When Hg<sub>3</sub>Mg<sub>4</sub>Se<sub>7</sub> (mercury magnesium selenide) (R3) is calculated with r2SCAN, the m<sub>h</sub>* (harmonic average over directions) is 0.382 m_e and the highest Γ-point phonon frequency of the simulation cell is 290.2 1/cm.

We ran r2SCAN on Ba<sub>2</sub>SrB<sub>2</sub>O<sub>6</sub> (C2/m) (remark: doubtful) and found that its m<sub>h</sub>* (harmonic average over directions) is 1.964 m_e.